DFT results

When a sheet of InS (P63/mmc) (1 layer) is calculated with PBE+D3(BJ), the E_vac − E_VBM is 6.4 eV.
Measurements on PbS (Fm-3m) find a smallest direct gap of 0.41 eV (rocksalt, 300 K, direct). We ran SCAN on galena (lead sulfide) (Fm-3m, no. 225) and found that its computed smallest direct gap is 0.712 eV.
We ran DFT (PBEsol) on the (001) surface of IrTe2 (C2/m) (8.8 Å film) and found that its average DOS within approximately ±0.2 eV of the Fermi level is 0.315 states/eV per atom.
We ran DFT (PBE) on InGa3Al2As2Sb4 (Cm) and found that its average distance from Ga to its 4 nearest neighbors is 2.630 Å and its average distance from In to its 4 nearest neighbors is 2.750 Å.
In the lab, NbN (hexagonal) shows a formation enthalpy of -55.9 kcal/mol (298 K). We ran DFT (PBEsol) on anti-NiAs-type niobium nitride and found that its formation energy from the elements is -1.4 eV/atom.
We ran DFT (PBEsol) on a gallium dopant on a silicon site in tetragonal ordered Si0.5Ge0.25Sn0.25 (P-4m2, no. 115) (1 of 16 replaced) and found that its computed ε(lowest unoccupied) − ε(highest occupied) is 0.000 eV.
We ran DFT (LDA) on monoclinic MoPdS6Ti (Cm, no. 8) and found that its average DOS within approximately ±0.4 eV of the Fermi level is 0.246 states/eV per atom.
When the (010) surface of orthorhombic ordered Ga0.5Al0.5P (Pmc21, no. 26) (13.4 Å slab) is calculated with DFT (PBE), the E_vac − E_VBM is 5.5 eV.
When CdZn2O3 (Imm2) is calculated with DFT (PBEsol), the a-axis lattice constant is 3.312 Å, the unit cell dimension b is 10.04 Å, the c-axis lattice parameter is 4.741 Å, the mass density is 6.131 g cm⁻³, the average distance from each atom to its closest neighbor is 2.006 Å and the shortest interatomic distance d_min is 1.964 Å.
We ran DFT (PBE) on ZrCoH3 (Cmcm) and found that its total magnetic moment per atom is 0.1 μB per atom.
We ran DFT (PBE) on cubic ordered Mg2Si0.75Ge0.25 (Pm-3m, no. 221) and found that its mass density is 2.255 g cm⁻³, its average distance from each atom to its closest neighbor is 2.758 Å, its a-axis lattice constant is 6.372 Å, its average distance from Ge to its 8 nearest neighbors is 2.767 Å and its average distance from Si to its 8 nearest neighbors is 2.757 Å.
We ran DFT (r2SCAN) on a carbon dopant on a nitrogen site (next to 6 W) in hexagonal Mo2N5TaW2 (P-6m2, no. 187) (x_C = 5%) and found that its average DOS within approximately ±0.4 eV of the Fermi level is 0.464 states/eV per atom.
When the (100) surface of tetragonal Li2CaSiO4 (lithium calcium silicate) (I-42m, no. 121) (7.6 Å slab) is calculated with DFT (LDA), the electron affinity is 3.6 eV.
Measurements on Li3Sb (α, Na3As type, P63/mmc) find an ionisation energy of 3.9 eV (photoemissive threshold). When the (110) surface of cubic lithium antimonide (9.3 Å slab) is calculated with TPSS, the E_vac − E_VBM is 3.8 eV.
When the (11-20) surface of rhombohedral Br3Cl3Cs2Ti (R3m, no. 160) (3.7 Å slab) is calculated with hybrid DFT (HSE06), the computed smallest direct gap is 3.265 eV.
When hexagonal BaPbSe6V2 (P-6m2, no. 187) is calculated with DFT (PBE) (remark: doubtful: the cell and its end members may not have kept one structure), the mixing enthalpy with respect to P63/mmc BaVSe3 and P63/mmc PbVSe3 is 2.435 meV per atom.